1. low-density non-crystalline InGaZnO4 (mass density 4.75 g/cm³), In atom (bonded to 5 O; 3.33 Å from the defect) at interstitial H (charge -1; as H on metal; nearest metals In at 1.7 Å, In at 3.0 Å, Ga at 3.2 Å, In at 3.3 Å and Zn at 3.6 Å): LAK on r2SCAN geometries (remark: such values missed their lab check, which had only other elements; a learned potential made the glass; usually not the lowest form at this charge) ¹¹⁵In quadrupole coupling C_Q (eQV_zz/h) 221 MHz